First-principles data

r2SCAN+rVV10 gives the oxygen dangling bond (two aluminum neighbors) with added hydrogen close to the interface of amorphous Al$_{2}$O$_{3}$ on single-layer MoS$_{2}$ (0.9 Å into the amorphous Al2O3 from interface 2) (remark: one site in one model; a lower structure may be missing; not checked against measurements) a binding energy (positive if bound) relative to a free H atom (Fermi level at the VBM of monolayer MoS2) of 4.38 eV, a binding energy (positive if bound) relative to a free H atom (Fermi level at mid-gap of monolayer MoS2) of 3.51 eV and a binding energy (positive if bound) relative to a free H atom (Fermi level at the CBM of monolayer MoS2) of 2.65 eV.